| compound | space group | case | theory | remark | result |
|---|---|---|---|---|---|
| Hg2Mn6S7Se | P3m1 | - | PBEsol | not the ground state | N(E) within ~0.4 eV of E_F 0.347 states/eV per atom; spin polarization ratio near the Fermi energy -54.79 %; largest on-site spin moment 4.320 μB |
| Nb2Ni2Zn3 | C2/m | -1% uniaxial strain along [010] | PBEsol | - | N(E) within ~0.2 eV of E_F 0.653 states/eV per atom; energy difference ΔE with respect to the unstrained lattice 0.581 meV per atom; uniaxial tensile stress (negative in compression) -1.194 GPa |
| C6H18Cr2N12 | R-3 | - | PBEsol+SOC | - | net magnetic moment μ 0.16 μB per atom |
| AgNCO | Cmcm | P = 8 GPa | M06-SX | - | computed band gap 3.30 eV |